DFT results

Calculations on RbBaTaS4 in Pnma (gap: HSE06, wavelength: 589, thickness: 500) with an independent-particle absorption spectrum (r2SCAN, shifted to HSE06's gap) yield a theoretical height of the onset of absorption above the band gap of 0.03 eV, a refractive index at 589 nm of 2.28 and a birefringence at 589 nm of 0.035. Calculations on In3GaP4 in P-43m (gap: HSE06, wavelength: 589, thickness: 500) with an independent-particle absorption spectrum (r2SCAN, shifted to HSE06's gap) yield a theoretical height of the onset of absorption above the band gap of 0.04 eV, a refractive index at 589 nm of 3.43 and a birefringence at 589 nm of 0.000. Calculations on γ-nickel(II) orthosilicate (gap: HSE06, wavelength: 589, thickness: 500) with an independent-particle absorption spectrum (r2SCAN+U, shifted to HSE06's gap) yield a theoretical height of the onset of absorption above the band gap of 0.39 eV, a refractive index at 589 nm of 1.92 and a birefringence at 589 nm of 0.005. Experimentally, Ni2SiO4 (orthorhombic, Pnma) has a refractive index of 1.976 (at 589 nm, least principal value). With an independent-particle absorption spectrum (r2SCAN+U, shifted to HSE06's gap), we obtain for MgFe2Ti2Sn(PO4)6 in R3 (gap: HSE06, wavelength: 589, thickness: 500) a theoretical height of the onset of absorption above the band gap of 0.05 eV, a refractive index at 589 nm of 1.94 and a birefringence at 589 nm of 0.081. With an independent-particle absorption spectrum (r2SCAN, shifted to HSE06's gap), we obtain for barium hydride iodide in P4/nmm (gap: HSE06, wavelength: 589, thickness: 500) a theoretical height of the onset of absorption above the band gap of 0.90 eV, a refractive index at 589 nm of 2.10 and a birefringence at 589 nm of 0.001. With an independent-particle absorption spectrum (r2SCAN, shifted to HSE06's gap), we obtain for CdInAlO4 in Cmcm (gap: HSE06, wavelength: 589, thickness: 500) a theoretical height of the onset of absorption above the band gap of 0.52 eV, a refractive index at 589 nm of 1.94 and a birefringence at 589 nm of 0.049. Calculations on Ti16Sn8O47Se in Cm (gap: own, wavelength: 589, thickness: 500) with r2SCAN meta-GGA yield a theoretical height of the onset of absorption above the band gap of 0.58 eV, a theoretical Kane energy of the transition across the least direct gap of 0.01 eV, a refractive index at 589 nm of 2.51 and a birefringence at 589 nm of 0.197. With an independent-particle absorption spectrum (r2SCAN, shifted to HSE06's gap), we obtain for Rb4ZrTe4 in P42/nmc (gap: HSE06, wavelength: 589, thickness: 500) a theoretical height of the onset of absorption above the band gap of 0.09 eV, a refractive index at 589 nm of 2.26 and a birefringence at 589 nm of 0.035. Calculations on lithium cobalt silicate in Pmn2_1 (gap: HSE06, wavelength: 589, thickness: 500) with an independent-particle absorption spectrum (r2SCAN+U, shifted to HSE06's gap) yield a theoretical height of the onset of absorption above the band gap of 0.13 eV, a refractive index at 589 nm of 1.70 and a birefringence at 589 nm of 0.026. Calculations on BaCuSeF in P4/nmm (gap: HSE06, wavelength: 589, thickness: 500) with an independent-particle absorption spectrum (r2SCAN, shifted to HSE06's gap) yield a theoretical height of the onset of absorption above the band gap of 0.28 eV, a refractive index at 589 nm of 2.45 and a birefringence at 589 nm of 0.214. With an independent-particle absorption spectrum (r2SCAN, shifted to HSE06's gap), we obtain for BaSiN2 in Cmce (gap: HSE06, wavelength: 589, thickness: 500) a theoretical height of the onset of absorption above the band gap of 0.34 eV, a refractive index at 589 nm of 2.22 and a birefringence at 589 nm of 0.028. Calculations on Ag2ZnSiTe4 in I-4 (gap: HSE06, wavelength: 589, thickness: 500) with an independent-particle absorption spectrum (r2SCAN, shifted to HSE06's gap) yield a theoretical height of the onset of absorption above the band gap of 0.16 eV, a refractive index at 589 nm of 3.58 and a birefringence at 589 nm of 0.027. Calculations on CsTlO in C2/m (gap: HSE06, wavelength: 589, thickness: 500) with an independent-particle absorption spectrum (r2SCAN, shifted to HSE06's gap) yield a theoretical height of the onset of absorption above the band gap of 0.42 eV, a refractive index at 589 nm of 2.34 and a birefringence at 589 nm of 0.059. Calculations on indium oxyhydroxide in Pmn2_1 (gap: HSE06, wavelength: 589, thickness: 500) with an independent-particle absorption spectrum (r2SCAN, shifted to HSE06's gap) yield a theoretical height of the onset of absorption above the band gap of 0.12 eV, a refractive index at 589 nm of 1.92 and a birefringence at 589 nm of 0.017. Calculations on AgFeS2 in I-42d (gap: own, wavelength: 589, thickness: 500) with r2SCAN meta-GGA yield a theoretical height of the onset of absorption above the band gap of 0.36 eV, a theoretical Kane energy of the transition across the least direct gap of 0.53 eV, a refractive index at 589 nm of 3.41 and a birefringence at 589 nm of 0.517. Calculations on KBiO2 in C2/c (gap: HSE06, wavelength: 589, thickness: 500) with an independent-particle absorption spectrum (r2SCAN, shifted to HSE06's gap) yield a theoretical height of the onset of absorption above the band gap of 0.78 eV, a refractive index at 589 nm of 2.06 and a birefringence at 589 nm of 0.193. With an independent-particle absorption spectrum (r2SCAN, shifted to HSE06's gap), we obtain for K2CaH4 in I4/mmm (gap: HSE06, wavelength: 589, thickness: 500) a theoretical height of the onset of absorption above the band gap of 0.08 eV, a refractive index at 589 nm of 1.66 and a birefringence at 589 nm of 0.016. With an independent-particle absorption spectrum (r2SCAN, shifted to HSE06's gap), we obtain for BaMgPF in P4/nmm (gap: HSE06, wavelength: 415, thickness: 500) a theoretical height of the onset of absorption above the band gap of 0.68 eV, a refractive index at 415 nm of 2.77 and a birefringence at 415 nm of 0.155. Calculations on chalcopyrite AIS in I-42d (gap: HSE06, wavelength: 589, thickness: 500) with an independent-particle absorption spectrum (r2SCAN, shifted to HSE06's gap) yield a theoretical height of the onset of absorption above the band gap of 0.11 eV, a refractive index at 589 nm of 2.66 and a birefringence at 589 nm of 0.122. Measurements on AgInS2 (I-42d) find a refractive index of 2.5 (chalcopyrite). With an independent-particle absorption spectrum (r2SCAN, shifted to HSE06's gap), we obtain for bixbyite In2O3 in Ia-3 (gap: HSE06, wavelength: 589, thickness: 500) a theoretical height of the onset of absorption above the band gap of 0.76 eV, a refractive index at 589 nm of 2.05 and a birefringence at 589 nm of 0.000. As measured, In2O3 (Ia-3) has a refractive index of 2.093 (cubic, at 589 nm). Calculations on Mg7Zn16GeS24 in Pm (gap: own, wavelength: 589, thickness: 500) with r2SCAN meta-GGA yield a theoretical height of the onset of absorption above the band gap of 0.47 eV, a theoretical Kane energy of the transition across the least direct gap of 0.00 eV, a refractive index at 589 nm of 2.33 and a birefringence at 589 nm of 0.012. With an independent-particle absorption spectrum (r2SCAN, shifted to HSE06's gap), we obtain for BaLa2ZnO5 in I4/mcm (gap: HSE06, wavelength: 589, thickness: 500) a theoretical height of the onset of absorption above the band gap of 0.71 eV, a refractive index at 589 nm of 2.07 and a birefringence at 589 nm of 0.018. With an independent-particle absorption spectrum (r2SCAN, shifted to HSE06's gap), we obtain for SrCaGe in Pnma (gap: HSE06, wavelength: 589, thickness: 500) a theoretical height of the onset of absorption above the band gap of 0.05 eV, a refractive index at 589 nm of 4.33 and a birefringence at 589 nm of 0.628. With an independent-particle absorption spectrum (r2SCAN, shifted to HSE06's gap), we obtain for Cd2ZnS3 in Imm2 (gap: HSE06, wavelength: 589, thickness: 500) a theoretical height of the onset of absorption above the band gap of 0.06 eV, a refractive index at 589 nm of 2.45 and a birefringence at 589 nm of 0.014.